Simulation summary

We ran r2SCAN+rVV10 on monoclinic KNaGe₂Cl₆ in No. 15 and found that its atomic volume is 29.0 Å3/atom. When monoclinic SnTe₂S₆ in No. 12 is calculated with r2SCAN+rVV10, the CBM effective mass is 0.31 m₀. We ran r²SCAN on Ti3MnIr2 in P4/mmm and found that its Ti–Mn nearest-neighbor distance is 2.57 Å and its Ti–Ir nearest-neighbor distance is 2.66 Å. When BaAu2O4 in I41/a is calculated with r2SCAN shifted to the HSE06 gap, the refractive index extrapolated to infinite wavelength is 2.32, the high-frequency dielectric constant ε_∞ is 5.39, the refractive index at a wavelength of 589 nm is 2.43, the Δn(λ → ∞) is 0.229, the birefringence at 589 nm is 0.269 and the Abbe number is 16. We ran r²SCAN on orthorhombic CuAuZn₃ in No. 63 and found that its volume-normalised absorption cross-section of a small spherical particle in water over 400–700 nm is 15 μm²/μm³ and its volume-normalised absorption cross-section of a small spherical particle in water over 700–1350 nm is 2.2 μm²/μm³. When Sc4Bi2AsTe in P2/m is calculated with r2SCAN+rVV10, the shear modulus G is 44.4 GPa, the Young's modulus E is 111 GPa, the Poisson's coefficient ν is 0.25, the ρ is 6.75 g/cm³, the modulus of hydrostatic compression is 73.4 GPa and the universal elastic anisotropy (A_U) is 0.77. When orthorhombic Ra₂YV₃O₈ in No. 65 is calculated with r2SCAN+U, the m_e* (DOS) is 0.99 m₀, the electron effective density of states (Nc) at 300 K is 2.5e+19 cm⁻³, the ΔE to next CB (same spin) is 0.61 eV, the m_h* is 3.1 m₀, the effective hole mass for density of states calculations is 3.4 m₀ and the valence band effective density of states N_v at 300 K is 1.6e+20 cm⁻³. We ran r²SCAN on tetragonal Mg₉In₂Sn in No. 123 and found that its Mg–In nearest-neighbor distance is 3.14 Å, its first-neighbor distance r(Mg–Mg) is 3.14 Å and its Mg–Sn nearest-neighbor distance is 3.16 Å. When rhombohedral Mg₁₆WAl₁₂ in No. 160 is calculated with r²SCAN, the average Mg Bader charge is 1.41 e, the average W Bader charge is -2.60 e and the average Al Bader charge is -1.66 e. We ran r²SCAN on YFeSb2 in P4/nmm and found that its net spin moment is 0.77 μ_B/atom. We ran r²SCAN on cubic PtGaSi in No. 216 and found that its imaginary part of the interband dielectric function at 3 eV is 9.7 and its imaginary part of the interband dielectric function at 5 eV is 7.3. When orthorhombic La₂Cu₂Sn₃ in No. 63 is calculated with r²SCAN, the ΔE_f is -0.61 eV/atom. When tetragonal RbTlSe₂ in No. 140 is calculated with r2SCAN+rVV10, the ΔE_f is -0.82 eV/atom. When orthorhombic LaScGe₂ in No. 62 is calculated with r²SCAN, the bare Drude plasma energy is 2.26 eV, the minimum unscreened ħω_p over polarizations is 1.46 eV, the lowest-energy plasmon is 14.10 eV, the opaque-surface solar absorptance α_sol is 53 %, the VLT (10 nm film) is 30 % and the hyperbolic bandwidth is 0.00 eV. When tetragonal La₂Ir₄GaGe₃ in No. 115 is calculated with r²SCAN, the calculated band gap with SOC is 0.00 eV. When orthorhombic MoRhP in No. 62 is calculated with r²SCAN, the plasma frequency is 2.36 eV, the Fermi velocity v_F (rms) is 2.93 ×10⁵ m/s, the figure of merit ρ_0λ is 27.4 ×10⁻¹⁶ Ω m², the minimum plasma energy ħω_p is 1.89 eV, the ω_p,max is 2.98 eV and the ρ × λ (best axis) is 17.2 ×10⁻¹⁶ Ω m². When orthorhombic Hf₅ZrIn₆ in No. 71 is calculated with r²SCAN, the imaginary part of the interband dielectric function at 0.5 eV is 26, the imaginary part of the interband dielectric function at 0.75 eV is 19, the imaginary part of the interband dielectric function at 1 eV is 12, the imaginary part of the interband dielectric function at 1.25 eV is 13, the imaginary part of the interband dielectric function at 1.5 eV is 19 and the imaginary part of the interband dielectric function at 2 eV is 18. When monoclinic C₁₀H₄F₂ in No. 14 is calculated with r2SCAN + SOC, the valence-band spin-splitting energy is 0.00 meV, the valence-band spin-splitting constant is 0.00 eV Å, the CB spin splitting is 0.00 meV and the conduction band spin splitting parameter α_c is 0.00 eV Å. When tetragonal V₂RhPd in No. 123 is calculated with r²SCAN, the max. atomic-sphere spin moment m_s is 0.97 μB. We ran r²SCAN on CrCo5As in P4/mmm and found that its net spin moment is 0.00 μ_B/atom. When orthorhombic Y₂CoRhGa in No. 44 is calculated with r²SCAN (remark: metallic, and in good metals electrons carry most of the heat), the Pugh ratio (K/G) is 2.78, the longitudinal sound velocity is 4.63 km/s, the sound velocity v_T (shear mode) is 2.28 km/s, the mean acoustic wave velocity is 2.56 km/s, the characteristic Debye temperature Θ is 285 K and the minimum lattice thermal conductivity κ_min is 0.71 W/(m K). We ran r2SCAN+U on tetragonal Mg₁₄ZnNiO₁₆ in No. 123 and found that its mean Mg Bader volume is 4.5 Å3, its mean Zn Bader volume is 8.4 Å3, its mean Ni Bader volume is 8.7 Å3 and its mean O Bader volume is 13.7 Å3. When cubic DyCu₆O₈Cl in No. 225 is calculated with HSE (remark: 4f levels left out), the calculated electronic band gap is 0.00 eV. We ran r²SCAN on monoclinic LiGdYbS₃ in No. 12 and found that its Li–S nearest-neighbor distance is 2.41 Å, its Gd–S nearest-neighbor distance is 2.72 Å and its Yb–S nearest-neighbor distance is 2.86 Å. When Na2PbPaCl8 in P2/m is calculated with r2SCAN+rVV10, the E_hull is 52 meV per atom, the E_coh per atom is 3.88 eV/atom, the ρ is 3.68 g/cm³ and the ΔH_f (incl. SOC) is -1.960 eV/atom. We ran r²SCAN on hexagonal SrCo₃Si₂ in No. 191 and found that its imaginary part of the interband dielectric function at 3 eV is 6.8 and its imaginary part of the interband dielectric function at 5 eV is 8.5. When orthorhombic Pd₂O₃ in No. 65 is calculated with r²SCAN, the ΔE_f is -0.51 eV/atom. We ran r²SCAN on hexagonal MnPt₃ in No. 194 and found that its net spin moment is 1.09 μ_B/atom. In experiments on MnPt3 (Cu3Au type, Pm-3m), the saturation moment per atom is 1.01 μB (0 K, ordered state). We ran r2SCAN+rVV10 shifted to the HSE06 gap on tetragonal Tl₂InBr₅ in No. 107 and found that its threshold energy for direct absorption of 1 per micrometer is 3.72 eV, its calculated energy difference ΔE (absorption onset minus band gap) is 0.17 eV, its threshold energy for direct absorption of 10 per micrometer is 4.45 eV, its direct-transition absorption coefficient α(589 nm) is 0.00 per μm and its theoretical maximum power conversion efficiency of a 0.5 μm thick solar cell from direct absorption is 0.4 %. We ran r2SCAN+U on monoclinic Ni₅O₄(AsO₄)₂ in No. 5 and found that its band-gap shift per unit pressure is -0.3 meV/GPa, its calculated volume deformation potential of the band gap a_V is 0.03 eV, its calculated hydrostatic deformation potential of the lowest direct gap (dE/d ln V) is -0.11 eV, its relative change in magnetic moment per unit volumetric strain, (dM/M)/(dV/V) is 0.71 and its modulus of hydrostatic compression is 111 GPa. We ran HSE on monoclinic Cu₂MgIn₂S₅ in No. 8 and found that its calculated electronic band gap is 1.26 eV. When orthorhombic SrCa₂Ge in No. 63 is calculated with r²SCAN, the Ge 4s PDOS per atom integrated over occupied states is 1.8, the occupied Ge 4s band center relative to the Fermi level is -7.82 eV, the Ge 4p PDOS per atom integrated over occupied states is 4.5 and the occupied Ge 4p band center relative to the Fermi level is -1.53 eV.